Computed values

hexagonal LaPd5(21-31) surface (P6/mmm) | r²SCAN | surface energy 1.47 J/m2
hexagonal ordered ThTe0.5S0.5 (P63/mmc) | r2SCAN+rVV10 | bulk modulus 97 GPa